DFT results

crystal, symmetry, theory, result
ordered CaSe0.75S0.25, P2/c, r2SCAN+rVV10, elastic constant (C46) 10.6 GPa
Rb2SnH4, P21/m, DFT-r2SCAN, mean Bader basin volume (Rb) 30.8 Å³; mean Bader basin volume (Sn) 33.6 Å³; mean Bader basin volume (H) 15.9 Å³
Hf4AuC2, Cmcm, DFT-r2SCAN, nearest neighbours (Hf–C) 2.27 Å; nearest neighbours (Hf–Au) 2.72 Å
CaLaRh4In2, P-6m2, DFT-r2SCAN, resistivity times mean free path along worst axis 25.0 ×10⁻¹⁶ Ω m²
Pt2AuIn2, P4/mbm, DFT-r2SCAN, nearest neighbours (Pt–In) 2.69 Å; nearest neighbours (Pt–Au) 2.83 Å
TlLa(SeO3)2, C2/c, r2SCAN shifted to the HSE06 gap, refractive index at long wavelengths 1.92; electronic permittivity 3.69; refractive index at 589 nm 1.96; birefringence at long wavelengths 0.122; birefringence at 589 nm 0.132; Abbe number 31
RbCeS2, R-3m, r2SCAN+rVV10, magnetisation 0.098 T
ordered Mg0.5Zn0.5Zr, P4mm, DFT-r2SCAN, "electrons per atom (filled shells, Zr 4d) 3.3; band centre from the Fermi level (filled shells, Zr 4d) -1.49 eV; electrons per atom (filled shells, Zn 3d) 10; band centre from the Fermi level (filled shells, Zn 3d) -7.48 eV"
Mg8PdSi2, C2/m, DFT-r2SCAN, "electrons per atom (filled shells, Pd 4d) 9.7; band centre from the Fermi level (filled shells, Pd 4d) -3.51 eV; electrons per atom (filled shells, Si 3p) 4.4; band centre from the Fermi level (filled shells, Si 3p) -2.96 eV"
Sc2ZrZn2, P4/mbm, DFT-r2SCAN, width of hyperbolic range 0.00 eV; mean interband ε2 from 800 to 2500 nm 44
ScNpO4(OH)2, P-1, DFT-r2SCAN, energy above hull 59 meV/atom; cohesive energy 5.44 eV/atom; density 5.50 g/cm³; formation energy with spin-orbit coupling -2.460 eV/atom
Tl5SbS6, C2/m, r2SCAN+rVV10, calculated least direct gap 0.54 eV; calculated band gap with spin-orbit coupling 0.07 eV
Ba2AgZn3Sn4, P-4m2, DFT-r2SCAN, mean Bader basin volume (Ba) 27.7 Å³; mean Bader basin volume (Ag) 23.6 Å³; mean Bader basin volume (Zn) 19.8 Å³; mean Bader basin volume (Sn) 30.1 Å³
LiMnPO4, Cmcm, r2SCAN+U, magnetic moment 0.00 μB/atom
Cs2K2OCl2, I4/mmm, r2SCAN+rVV10 shifted to the HSE06 gap, refractive index at 589 nm (across c) 1.62; refractive index at 589 nm (along c) 1.77
CsAg2IrCl8, P-1, r2SCAN+rVV10, calculated whole band gap of the insulating spin 2.46 eV